Relaxed structures from a DFT study of Si on La's site next to Zr on La's site in La2O3 (P-3m1)

They can include metastable forms and reference structures, such as a clean host or a free molecule. Learned potentials proposed many of the starting structures, and made any amorphous part.

A periodic cell (La46O72SiZr, charge +2), relaxed in HSE06:
120
Lattice="0 13.5758 0 11.757 -6.7879 0 0 -6.7879 -12.2783" pbc="T T T"
O 5.885 -7.994 -11.488
Si 1.96 -5.721 -11.486
O 9.792 -1.206 -11.488
O 9.834 -7.943 -11.384
O 7.808 -4.564 -11.431
O 11.737 -4.401 -11.384
O 5.843 -1.155 -11.384
O 1.96 -1.02 -11.411
O 7.868 2.224 -11.431
O 3.94 2.387 -11.384
O 0.572 -4.834 -11.328
O 3.347 -4.834 -11.328
La 7.842 -9.083 -10.769
La 7.835 -2.295 -10.769
O 1.96 6.394 -10.771
La 5.827 -5.724 -10.694
La 9.796 -5.65 -10.746
La 0.088 -2.32 -10.698
La 3.831 -2.32 -10.698
La 5.88 1.138 -10.746
La 9.849 1.064 -10.694
La 1.96 1.237 -10.745
La 0.051 4.709 -10.674
La 3.869 4.709 -10.674
O 9.956 -10.351 -9.35
O 5.72 -3.563 -9.349
O 1.96 3.601 -9.339
O 7.789 -6.775 -9.248
O 11.704 -6.735 -9.218
O 9.701 -3.385 -9.189
O 1.96 -3.025 -9.177
O 7.887 0.013 -9.248
O 3.973 0.053 -9.218
O 5.975 3.403 -9.189
O 4.381 -6.916 -9.118
O 11.295 -0.128 -9.118
La 1.96 -1.103 -7.769
La 9.835 -7.861 -7.697
La 3.918 -4.564 -7.737
La 7.784 -4.504 -7.679
La 11.696 -4.503 -7.704
La 5.841 -1.073 -7.697
La 9.741 -1.126 -7.659
La 3.981 2.284 -7.704
La 7.892 2.284 -7.679
La 1.96 5.631 -7.738
La 5.935 5.662 -7.659
La 0.001 9.012 -7.737
O 11.702 -9.084 -7.083
O 3.974 -2.296 -7.083
O 1.96 1.251 -7.147
O 1.96 7.867 -7.097
O 9.725 -5.615 -7.017
O 7.717 -2.269 -7.003
O 11.752 -2.271 -7.022
O 5.951 1.173 -7.017
O 3.925 4.517 -7.022
O 7.96 4.519 -7.003
O 5.869 -5.619 -6.92
O 9.807 1.169 -6.92
O 1.96 -1.121 -5.425
O 1.96 5.594 -5.274
O 9.847 -7.845 -5.222
O 3.848 -4.554 -5.196
O 11.725 -4.566 -5.243
O 5.829 -1.057 -5.222
O 9.751 -1.139 -5.156
O 3.951 2.222 -5.243
O 5.925 5.649 -5.156
O 0.071 9.022 -5.196
O 7.78 -4.472 -5.142
O 7.896 2.316 -5.142
La 0.035 -2.252 -4.667
La 3.884 -2.252 -4.667
La 1.96 1.096 -4.693
La 9.717 -5.591 -4.6
La 11.733 -2.287 -4.603
La 7.759 -2.198 -4.564
La 5.959 1.197 -4.6
La 3.944 4.501 -4.603
La 7.918 4.59 -4.564
La 1.96 7.787 -4.62
La 5.819 -5.653 -4.549
La 9.857 1.135 -4.549
O 0.067 6.673 -3.055
O 3.852 6.673 -3.055
O 9.922 -3.472 -3.005
O 5.693 -3.274 -2.976
O 0.392 -0.192 -3.011
O 3.528 -0.192 -3.011
O 7.717 0.016 -3.018
O 1.96 3.234 -3
O 5.754 3.316 -3.004
O 9.983 3.514 -2.976
O 7.959 6.804 -3.018
O 1.96 10.639 -2.991
Zr 1.96 -1.182 -1.871
La 0.06 2.234 -1.638
La 3.86 2.234 -1.637
La 9.846 5.635 -1.55
La 7.897 -4.575 -1.528
La 5.831 -1.153 -1.55
La 9.848 -1.168 -1.512
La 7.78 2.213 -1.528
La 11.752 2.406 -1.479
La 5.828 5.62 -1.512
La 1.96 5.702 -1.528
La 3.925 9.194 -1.479
O 9.924 -5.652 -0.878
O 7.848 -2.281 -0.947
O 1.96 0.767 -0.853
O 5.753 1.136 -0.878
O 9.837 1.143 -0.933
O 7.829 4.507 -0.947
O 5.84 7.931 -0.933
O 1.96 8.027 -0.936
O 3.56 -2.031 -0.793
O 0.04 4.401 -0.815
O 3.879 4.401 -0.815
O 0.36 11.545 -0.793

A periodic cell (La46O72SiZr, charge +2), relaxed in DD-r2SCAN (22.5% exact exchange):
120
Lattice="0 13.59 0 11.7693 -6.795 0 0 -6.795 -12.2225" pbc="T T T"
O 5.884 -7.995 -11.441
Si 1.961 -5.736 -11.429
O 7.814 -4.568 -11.381
O 9.808 -1.2 -11.441
O 1.961 -1.038 -11.362
O 7.878 2.227 -11.381
O 9.843 -7.952 -11.336
O 0.578 -4.851 -11.275
O 3.345 -4.851 -11.275
O 11.751 -4.41 -11.34
O 5.849 -1.157 -11.336
O 3.942 2.385 -11.34
La 7.847 -9.089 -10.72
La 5.829 -5.728 -10.655
La 9.808 -5.655 -10.702
La 0.083 -2.324 -10.654
La 3.84 -2.324 -10.654
La 7.845 -2.294 -10.72
La 5.884 1.14 -10.702
La 9.863 1.067 -10.655
La 1.961 1.227 -10.694
O 1.961 6.399 -10.716
La 0.046 4.703 -10.623
La 3.877 4.703 -10.623
O 9.949 -10.347 -9.311
O 5.743 -3.552 -9.311
O 1.961 3.582 -9.296
O 7.791 -6.786 -9.214
O 11.729 -6.753 -9.198
O 9.739 -3.376 -9.168
O 3.964 0.042 -9.198
O 7.901 0.009 -9.213
O 5.953 3.419 -9.168
O 4.365 -6.912 -9.07
O 1.961 -3.064 -9.125
O 11.328 -0.117 -9.07
La 9.839 -7.877 -7.68
La 3.912 -4.571 -7.72
La 7.788 -4.513 -7.655
La 11.714 -4.504 -7.687
La 1.961 -1.109 -7.749
La 5.853 -1.082 -7.68
La 3.979 2.291 -7.687
La 7.904 2.282 -7.655
La 1.961 5.653 -7.725
La 0.011 9.019 -7.72
La 9.756 -1.126 -7.628
La 5.936 5.669 -7.628
O 11.712 -9.091 -7.066
O 3.98 -2.296 -7.066
O 1.961 1.246 -7.127
O 1.961 7.878 -7.06
O 9.741 -5.624 -7.006
O 7.732 -2.275 -6.983
O 5.951 1.171 -7.006
O 0.002 4.522 -7
O 3.921 4.522 -7
O 7.96 4.52 -6.983
O 5.876 -5.622 -6.898
O 9.816 1.172 -6.898
O 1.961 -1.125 -5.407
O 9.851 -7.858 -5.2
O 3.853 -4.555 -5.176
O 11.738 -4.571 -5.22
O 5.841 -1.063 -5.2
O 3.954 2.224 -5.22
O 1.961 5.61 -5.244
O 0.07 9.035 -5.176
O 7.795 -4.483 -5.128
O 9.768 -1.14 -5.134
O 7.897 2.312 -5.128
O 5.924 5.655 -5.134
La 0.032 -2.256 -4.655
La 3.891 -2.256 -4.655
La 1.961 1.094 -4.68
La 9.731 -5.603 -4.585
La 11.75 -2.288 -4.584
La 5.961 1.192 -4.585
La 3.942 4.507 -4.584
La 1.961 7.807 -4.592
La 5.828 -5.656 -4.525
La 7.776 -2.208 -4.54
La 9.864 1.139 -4.525
La 7.916 4.586 -4.54
O 9.914 -3.466 -3.003
O 5.718 -3.292 -2.975
O 0.386 -0.189 -3.001
O 3.537 -0.189 -3.001
O 7.742 0.013 -3.009
O 1.961 3.25 -2.997
O 5.778 3.329 -3.003
O 9.974 3.503 -2.975
O 0.059 6.699 -3.035
O 3.864 6.699 -3.035
O 7.95 6.808 -3.009
O 1.961 10.642 -2.982
Zr 1.961 -1.189 -1.858
La 5.832 -1.154 -1.558
La 0.061 2.227 -1.642
La 3.862 2.227 -1.642
La 9.86 5.64 -1.558
La 7.898 -4.573 -1.538
La 9.852 -1.168 -1.523
La 7.794 2.222 -1.538
La 11.767 2.394 -1.491
La 5.84 5.627 -1.523
La 1.961 5.697 -1.532
La 3.925 9.189 -1.491
O 7.848 -2.28 -0.952
O 7.844 4.515 -0.952
O 9.934 -5.657 -0.891
O 5.758 1.138 -0.891
O 9.846 1.145 -0.937
O 5.846 7.94 -0.937
O 1.961 8.024 -0.942
O 3.56 -2.034 -0.798
O 1.961 0.757 -0.847
O 0.036 4.397 -0.824
O 3.887 4.397 -0.824
O 0.363 11.556 -0.798

A periodic cell (La46O72SiZr, charge +2), relaxed in r2SCAN:
120
Lattice="0 13.632 0 11.8057 -6.816 0 0 -6.816 -12.2535" pbc="T T T"
O 5.902 -8.02 -11.469
Si 1.968 -5.752 -11.45
O 9.838 -1.204 -11.469
O 9.874 -7.977 -11.365
O 7.84 -4.583 -11.412
O 11.786 -4.424 -11.368
O 5.867 -1.161 -11.365
O 1.967 -1.042 -11.388
O 7.901 2.233 -11.412
O 3.955 2.392 -11.368
O 0.576 -4.863 -11.295
O 3.359 -4.863 -11.295
La 7.872 -9.119 -10.745
La 5.848 -5.745 -10.681
La 9.838 -5.674 -10.728
La 0.082 -2.333 -10.68
La 3.853 -2.333 -10.68
La 7.869 -2.303 -10.745
La 5.903 1.142 -10.728
La 9.893 1.071 -10.681
La 1.968 1.232 -10.719
O 1.968 6.419 -10.728
La 0.046 4.716 -10.649
La 3.889 4.716 -10.649
O 9.977 -10.38 -9.335
O 5.764 -3.564 -9.335
O 1.968 3.592 -9.323
O 7.816 -6.807 -9.237
O 11.762 -6.771 -9.219
O 9.764 -3.387 -9.191
O 3.979 0.045 -9.219
O 7.924 0.009 -9.237
O 5.976 3.429 -9.191
O 4.384 -6.93 -9.093
O 1.967 -3.071 -9.149
O 11.357 -0.114 -9.093
La 1.967 -1.111 -7.772
La 9.869 -7.901 -7.702
La 3.926 -4.586 -7.743
La 7.813 -4.526 -7.676
La 11.749 -4.519 -7.709
La 5.871 -1.085 -7.702
La 3.992 2.297 -7.709
La 7.927 2.29 -7.676
La 1.968 5.67 -7.747
La 0.009 9.046 -7.743
La 9.784 -1.129 -7.649
La 5.956 5.687 -7.649
O 11.748 -9.12 -7.086
O 3.993 -2.304 -7.086
O 1.968 1.251 -7.146
O 1.968 7.902 -7.082
O 9.77 -5.641 -7.022
O 7.755 -2.282 -6.998
O 5.971 1.175 -7.022
O 0.002 4.537 -7.02
O 3.933 4.537 -7.02
O 7.985 4.534 -6.998
O 5.895 -5.639 -6.914
O 9.845 1.177 -6.914
O 1.967 -1.129 -5.423
O 1.968 5.627 -5.26
O 9.883 -7.882 -5.214
O 3.865 -4.57 -5.192
O 11.775 -4.583 -5.235
O 5.858 -1.066 -5.214
O 3.966 2.233 -5.235
O 0.07 9.062 -5.192
O 7.819 -4.497 -5.138
O 9.798 -1.143 -5.147
O 7.922 2.319 -5.138
O 5.943 5.673 -5.147
La 0.032 -2.263 -4.666
La 3.903 -2.263 -4.666
La 1.967 1.098 -4.69
La 9.763 -5.621 -4.593
La 11.787 -2.295 -4.595
La 5.977 1.195 -4.593
La 3.954 4.521 -4.595
La 1.968 7.832 -4.602
La 5.846 -5.673 -4.535
La 7.8 -2.214 -4.55
La 9.895 1.143 -4.535
La 7.94 4.602 -4.55
O 9.947 -3.474 -3.01
O 5.731 -3.301 -2.981
O 0.385 -0.188 -3.013
O 3.55 -0.188 -3.013
O 7.765 0.012 -3.017
O 1.967 3.257 -3.002
O 5.794 3.342 -3.01
O 10.009 3.515 -2.981
O 0.062 6.718 -3.045
O 3.873 6.718 -3.045
O 7.975 6.828 -3.017
O 1.968 10.67 -2.993
Zr 1.967 -1.194 -1.865
La 5.85 -1.159 -1.563
La 0.062 2.234 -1.647
La 3.873 2.234 -1.647
La 9.891 5.657 -1.563
La 7.922 -4.589 -1.545
La 9.883 -1.173 -1.53
La 7.818 2.227 -1.545
La 11.803 2.403 -1.496
La 5.858 5.643 -1.53
La 1.967 5.716 -1.537
La 3.937 9.219 -1.496
O 7.873 -2.288 -0.955
O 7.868 4.528 -0.955
O 9.965 -5.675 -0.896
O 5.775 1.141 -0.896
O 9.877 1.147 -0.941
O 1.968 8.05 -0.942
O 5.864 7.963 -0.941
O 3.573 -2.041 -0.797
O 1.968 0.759 -0.845
O 0.038 4.412 -0.826
O 3.897 4.412 -0.826
O 0.362 11.591 -0.797

A periodic cell (La94O144SiZr, charge +2), relaxed in r2SCAN:
240
Lattice="-11.8057 0 -12.2535 11.8057 0 -12.2535 -11.8057 -13.632 0" pbc="T T T"
O -3.946 -4.555 -23.65
La -5.9 -5.724 -22.958
La -7.961 -9.186 -22.908
O -5.86 -3.416 -21.468
O -7.885 -6.869 -21.447
O -3.97 -6.797 -21.442
O -1.999 -3.401 -21.423
O -9.839 -9.914 -21.338
O -0.415 -0.146 -21.315
La -11.797 -11.404 -19.953
La -7.881 -11.404 -19.953
La -7.901 -4.542 -19.962
La -9.839 -7.987 -19.912
La -5.961 -7.921 -19.93
La -0.047 -4.552 -19.901
La -3.981 -4.53 -19.916
La -1.99 -1.146 -19.861
La 1.967 -1.144 -19.939
O -9.839 -12.537 -19.308
O -4.002 -9.087 -19.315
O -9.839 -5.676 -19.262
O -5.947 -5.672 -19.254
O -13.787 -12.474 -19.179
O -5.891 -12.474 -19.179
O -11.84 -9.132 -19.231
O -7.838 -9.132 -19.231
O -2.013 -5.673 -19.243
O -4.001 -2.287 -19.206
O 0.02 -2.304 -19.216
O -11.787 -11.389 -17.468
O -7.89 -11.389 -17.468
O -15.74 -11.327 -17.478
O -3.937 -11.327 -17.478
O -2.004 -7.973 -17.502
O -5.928 -7.92 -17.475
O -7.923 -4.509 -17.482
O 1.967 -1.155 -17.466
O -5.941 -1.079 -17.493
O -9.839 -7.967 -17.449
O -0.021 -4.599 -17.434
O -3.993 -4.533 -17.403
O -1.996 -1.148 -17.359
La -17.653 -12.447 -16.888
La -7.902 -2.23 -16.932
La -13.755 -12.473 -16.792
La -9.839 -12.527 -16.804
La -5.923 -12.473 -16.792
La -11.806 -9.127 -16.812
La -7.872 -9.127 -16.812
La -3.993 -9.058 -16.826
La -9.839 -5.742 -16.844
La -5.976 -5.677 -16.802
La -2.024 -5.693 -16.803
La 1.967 -5.703 -16.825
La -3.986 -2.251 -16.795
La 0.011 -2.298 -16.793
La 3.923 -2.298 -16.793
O -15.887 -13.591 -15.276
O -3.791 -13.591 -15.276
O -1.865 -10.289 -15.292
O -13.766 -10.199 -15.348
O -9.839 -10.233 -15.294
O -5.912 -10.199 -15.348
O 0.009 -6.966 -15.273
O -3.96 -6.842 -15.309
O -11.781 -6.745 -15.323
O -7.897 -6.745 -15.323
O -1.975 -3.467 -15.26
O 1.967 -3.436 -15.319
O -9.839 -2.943 -15.278
O -8.251 -0.168 -15.293
O 0.03 0.001 -15.276
O 3.904 0.001 -15.276
O -6.084 -3.282 -15.239
Zr -9.839 -1.196 -14.118
La -19.739 -11.413 -13.918
La 0.062 -11.413 -13.918
La -15.809 -11.395 -13.79
La -3.869 -11.395 -13.79
La -11.805 -11.339 -13.798
La -7.873 -11.339 -13.798
La -1.911 -8.019 -13.776
La 1.967 -7.997 -13.805
La -13.789 -7.923 -13.802
La -9.839 -7.879 -13.819
La -5.889 -7.923 -13.802
La -3.909 -4.561 -13.807
La -0.005 -4.562 -13.803
La 3.939 -4.562 -13.803
La -11.811 -4.416 -13.769
La -7.867 -4.417 -13.769
La -5.973 -1.149 -13.814
La -1.978 -1.147 -13.817
La 1.967 -1.119 -13.786
La 5.912 -1.147 -13.817
O -13.801 -12.49 -13.177
O -5.877 -12.49 -13.177
O -15.755 -9.109 -13.154
O -3.922 -9.109 -13.154
O -11.802 -9.045 -13.159
O -7.876 -9.045 -13.159
O -1.965 -5.739 -13.15
O 1.967 -5.717 -13.171
O 5.899 -5.739 -13.15
O -13.73 -5.626 -13.168
O -9.839 -5.556 -13.193
O -5.947 -5.626 -13.168
O -3.978 -2.269 -13.203
O 7.912 -2.268 -13.203
O -21.644 -12.874 -13.107
O -17.852 -12.486 -13.127
O -9.839 -12.479 -13.113
O -1.826 -12.486 -13.127
O 0.028 -9.268 -13.074
O -0.007 -2.284 -13.147
O 3.941 -2.284 -13.147
O -11.431 -2.024 -13.063
O -8.246 -2.024 -13.063
Si -21.644 -12.588 -11.454
O -5.944 -1.193 -11.454
O 9.877 -1.193 -11.454
O -15.807 -11.394 -11.366
O -3.871 -11.394 -11.366
O -11.825 -11.324 -11.359
O -7.852 -11.324 -11.359
O 1.967 -7.969 -11.406
O -13.805 -7.919 -11.368
O -5.873 -7.919 -11.368
O -9.839 -7.844 -11.386
O -3.925 -4.555 -11.397
O -0.006 -4.563 -11.363
O 3.94 -4.563 -11.363
O -11.816 -4.402 -11.377
O -7.861 -4.402 -11.377
O -1.993 -1.143 -11.388
O 5.927 -1.143 -11.388
O -20.255 -11.706 -11.283
O 0.578 -11.706 -11.283
O -17.766 -8.018 -11.336
O -1.911 -8.018 -11.336
O 1.967 -1.13 -11.316
O -9.839 -0.425 -10.752
La -17.792 -12.568 -10.661
La -1.885 -12.568 -10.661
La -13.801 -12.492 -10.728
La -9.839 -12.459 -10.709
La -5.877 -12.492 -10.728
La 0.089 -9.186 -10.655
La -15.755 -9.107 -10.722
La -3.922 -9.107 -10.722
La -11.801 -9.034 -10.725
La -7.877 -9.034 -10.725
La -1.972 -5.724 -10.704
La 1.967 -5.71 -10.711
La -13.756 -5.627 -10.706
La -9.839 -5.571 -10.715
La -5.922 -5.627 -10.706
La -3.964 -2.286 -10.719
La -0.026 -2.285 -10.718
La 3.96 -2.285 -10.718
La 7.898 -2.286 -10.719
La -11.745 -2.108 -10.63
La -7.933 -2.108 -10.63
O -17.886 -10.387 -9.29
O -1.791 -10.387 -9.29
O -9.839 -10.121 -9.259
O -9.839 -3.259 -9.277
O -11.871 -13.597 -9.227
O -7.807 -13.597 -9.227
O -13.824 -10.198 -9.22
O -5.853 -10.198 -9.22
O 0.013 -6.869 -9.193
O -3.902 -6.798 -9.189
O -11.823 -6.723 -9.224
O -7.854 -6.723 -9.224
O 1.967 -3.456 -9.205
O -5.872 -3.401 -9.169
O -2.012 -3.416 -9.214
O -4.008 -0.02 -9.227
O 7.942 -0.02 -9.227
O -7.457 -0.146 -9.061
La 1.967 -1.121 -7.819
La -15.789 -11.361 -7.696
La -3.889 -11.361 -7.696
La -11.843 -11.336 -7.749
La -7.834 -11.336 -7.749
La -13.834 -7.941 -7.707
La -9.839 -7.932 -7.714
La -5.843 -7.941 -7.707
La -1.91 -7.921 -7.677
La -3.891 -4.53 -7.662
La 0.029 -4.542 -7.708
La -1.975 -1.123 -7.722
La 5.909 -1.123 -7.722
La -7.825 -4.552 -7.647
La -5.882 -1.146 -7.608
O -9.839 -12.445 -7.178
O -13.821 -12.466 -7.066
O -5.856 -12.466 -7.066
O -11.832 -9.058 -7.077
O -7.846 -9.058 -7.077
O -3.87 -9.087 -7.062
O -0.017 -2.266 -7.13
O 3.951 -2.266 -7.13
O -9.839 -5.651 -7.031
O -5.859 -5.673 -6.99
O -1.925 -5.672 -7.001
O -7.892 -2.304 -6.963
O -3.871 -2.287 -6.952
O 1.967 -1.114 -5.467
O -11.818 -11.375 -5.278
O -7.859 -11.375 -5.278
O -9.839 -7.982 -5.256
O -5.868 -7.973 -5.248
O -1.943 -7.92 -5.221
O -7.85 -4.599 -5.181
O 0.051 -4.509 -5.228
O -1.93 -1.079 -5.24
O -3.879 -4.533 -5.149
O -5.876 -1.148 -5.105
La -9.839 -12.528 -4.719
La 0.03 -2.23 -4.678
La -13.831 -12.447 -4.634
La -11.838 -9.082 -4.629
La -7.839 -9.082 -4.629
La -3.879 -9.058 -4.572
La -5.848 -5.693 -4.549
La -1.896 -5.677 -4.549
La -3.886 -2.251 -4.541
O -3.912 -6.842 -3.055
O -9.839 -10.381 -3.001
O -6.007 -10.289 -3.038
O -7.881 -6.966 -3.019
O -5.897 -3.467 -3.006
O -1.788 -3.282 -2.986
O 0.38 -0.168 -3.039
La -3.963 -4.561 -1.554
La -1.899 -1.149 -1.56
La -5.96 -8.019 -1.522
O -7.9 -9.268 -0.821
